{"formula": "Cd3Zr2O7", "sg": "Cmc21, #36", "xc": "r2SCAN", "volume per atom [Å^3/atom]": 13.1}
{"formula": "Ba2Co2AlF11", "sg": "P32, #145", "xc": "r2SCAN+U", "modulus of rigidity (G) [GPa]": 24, "Young's modulus (Y) [GPa]": 64}
{"formula": "InAl2F9", "sg": "P-3c1", "case": "temperature: 300, grain: 20", "xc": "r2SCAN", "c-axis κ_lat at 300 K from first-principles Boltzmann transport (r²SCAN) [W m-1 K-1]": 6.74}
{"formula": "Y3Pd2Zn9", "sg": "Immm, #71", "xc": "r2SCAN", "percentage of the positive CTE contribution offset by negative-Grüneisen modes at 300 K (r2SCAN) [%]": 0.00, "orientationally averaged coefficient of linear thermal expansion αL at 300 K from fully quasiharmonic r²SCAN calculations [×10⁻⁶ K⁻¹]": 18.3, "Eα² at 300 K (Young's modulus E, mean linear CTE α from r2SCAN) [J/(m³ K²)]": 28.8}
{"formula": "Rb2Te3O7", "sg": "P-1, #2", "xc": "r2SCAN", "magnetic moment [μB per atom]": 0.00}
{"formula": "CrVO4-type VPO4", "sg": "Cmcm, #63", "xc": "Boltzmann equation in the hybrid HSE06", "remark": "without scattering by spins", "HSE06 Boltzmann-transport lattice thermal conductivity anisotropy (highest/lowest direction) at 300 K": 1.34, "lattice thermal conductivity along the least conductive direction at 300 K (BTE, HSE06) [W m-1 K-1]": 18.94, "mean phonon thermal conductivity at 300 K from Boltzmann transport with the HSE06 hybrid functional [W m-1 K-1]": 21.28, "orientation-averaged phonon thermal conductivity at 300 K for a crystallite size of 50 nm, calculated with the HSE06 hybrid functional [W m-1 K-1]": 10.2}
{"formula": "BiTeCl", "sg": "P63mc", "xc": "r2SCAN+rVV10", "magnetic moment [μB per atom]": 0.00}
{"formula": "ordered Sr0.75Ca0.25O", "sg": "Pm-3m, #221", "xc": "r2SCAN", "magnetic moment [μB per atom]": 0.00}
{"formula": "Co8GaGe7", "sg": "R3, #146", "case": "double counting: fixed, bands: r2scan, kelvin: 600", "xc": "r2SCAN+DMFT at 600 K with a fixed double counting", "relative resistivity variation (assumed scattering rate 1/τ → 0.1/τ) [%]": 64}
{"formula": "orthorhombic LaLuO3 (100) surface", "xc": "r2SCAN", "surface formation energy [J/m^2]": 1.18}
{"formula": "K2AsTe3", "sg": "P21/c, #14", "xc": "r2SCAN+rVV10", "theoretical density [g cm⁻³]": 3.95, "energy relative to competing phases [meV/atom]": 46, "cohesive energy (E_coh) [eV atom⁻¹]": 2.74}
{"formula": "Co3Ni13", "sg": "Amm2, #38", "xc": "r2SCAN+rVV10", "spectral width of the hyperbolic region [eV]": 0.00, "CIELAB chroma": 2, "CIELAB L*": 87, "a* (redness/greenness)": -1, "b* color value (+ yellow, − blue)": 2, "lowest plasma energy Ep over electric-field directions [eV]": 6.01}
{"formula": "BaTi4O9", "sg": "Pmmn, #59", "xc": "HSE06 with spin-orbit coupling where it matters, averaged at 300 K, over all directions", "average hole effective mass (HSE06) [m₀]": 5.35}
{"formula": "Zn2VN3", "sg": "Cmc21, #36", "xc": "r2SCAN", "theoretical density [g cm⁻³]": 5.39, "energy relative to competing phases [meV/atom]": -126, "cohesive energy (E_coh) [eV atom⁻¹]": 4.24}
{"formula": "K2SrP4O12 (100) surface", "sg": "I-4, #82", "xc": "r2SCAN", "surface formation energy [J/m^2]": 0.53}
{"formula": "HfNbCu", "sg": "P4/nmm, #129", "xc": "Ziman's formula (on r2SCAN's electron-phonon coupling, with PBEsol's spin-orbit correction)", "phonon-limited TCR at 300 K (r2SCAN, including any SOC correction) [% per K]": 0.357}
{"formula": "TiTeS", "sg": "P3m1, #156", "xc": "r2SCAN+rVV10", "current spin polarisation (positive for majority spin) [%]": 0.00, "square root of the Fermi-surface average of v_F² [10⁵ m/s]": 2.71, "smallest unscreened plasma frequency for any polarisation direction [eV]": 0.54, "product of bulk resistivity and electron mean free path [10⁻¹⁶ Ω m²]": 53.4, "ρλ figure of merit along the optimum axis [10⁻¹⁶ Ω m²]": 38.4, "(ρλ)_max (worst axis) [10⁻¹⁶ Ω m²]": 248.2}
{"formula": "Bi4Te3Se3", "sg": "R3m", "xc": "r2SCAN's bands fitted to HSE06's (with spin-orbit coupling)", "energy gap Eg of the band structure used, at the HSE06+SOC level [eV]": 0.23}
{"formula": "Ti3Ni2Zn3", "sg": "P-62m, #189", "xc": "r2SCAN", "theoretical density [g cm⁻³]": 6.65, "energy relative to competing phases [meV/atom]": 48, "cohesive energy (E_coh) [eV atom⁻¹]": 3.78, "electronic DOS g(EF) [per eV per atom]": 0.72}
{"formula": "HfPt3 (102) surface", "sg": "Pmmn, #59", "xc": "r2SCAN", "surface formation energy [J/m^2]": 2.00}
{"formula": "HgBeS2", "sg": "Pna21, #33", "xc": "r2SCAN+rVV10", "bulk modulus [GPa]": 79}
{"formula": "Na5VO5", "sg": "Pbcm, #57", "xc": "r2SCAN", "modulus of rigidity (G) [GPa]": 29, "Young's modulus (Y) [GPa]": 72}
{"formula": "Mn2Co (100) surface", "sg": "Cmcm, #63", "xc": "r2SCAN", "work function φ [eV]": 4.44}
{"formula": "HfCrB4 (10-11) surface", "sg": "P6/mmm, #191", "xc": "r2SCAN", "surface formation energy [J/m^2]": 3.15}
{"formula": "NaCuO2", "sg": "C2/m", "xc": "Meep, on r2SCAN+U with the gap of HSE06", "WGP ER (λ = 365 nm) [dB]": 2.8, "optical transmission through the wire-grid polarizer (WGP) at 365 nm [%]": 91}
{"formula": "TiS", "sg": "P63/mmc, #194", "xc": "PBEsol", "modulus of rigidity (G) [GPa]": 99, "Young's modulus (Y) [GPa]": 245}
{"formula": "NbCo2B", "sg": "P21/c, #14", "xc": "r2SCAN", "bulk modulus [GPa]": 241}
{"formula": "Zr2TcCo", "sg": "Fm-3m", "xc": "r2SCAN", "percentage of the positive CTE contribution offset by negative-Grüneisen modes at 300 K (r2SCAN) [%]": 0.00, "orientationally averaged coefficient of linear thermal expansion αL at 300 K from fully quasiharmonic r²SCAN calculations [×10⁻⁶ K⁻¹]": 7.4}
{"formula": "Ag2In2SiSe6", "sg": "Cc, #9", "xc": "derived from AMSET without the carriers' screening of phonons (r2SCAN's bands fitted to HSE06's, with spin-orbit coupling), and from the phonons' Boltzmann equation (r2SCAN+rVV10)", "figure of merit zT at 600 K and optimal electron doping, with κl scaled from its 300 K value": 0.5}
{"formula": "Ta6AlC4", "sg": "Cmcm, #63", "xc": "r2SCAN", "r2SCAN electron-phonon resistivity at 300 K in the lowest-resistivity direction [μΩ-cm]": 69.37}
{"formula": "BiNiTe", "sg": "Pmn21, #31", "xc": "PBEsol", "theoretical density [g cm⁻³]": 9.68, "energy relative to competing phases [meV/atom]": -17, "electronic DOS g(EF) [per eV per atom]": 0.59}
{"formula": "wurtzite-stannite Li2CdGeS4", "xc": "r2SCANh", "calculated smallest direct gap [eV]": 3.49, "calculated SOC-corrected band gap [eV]": 3.48, "theoretical density [g cm⁻³]": 3.20, "energy relative to competing phases [meV/atom]": -11, "measured": "optical gap 3.1 eV (diffuse-reflectance spectroscopy), optical gap 3.15 eV (powder, direct, diffuse reflectance)"}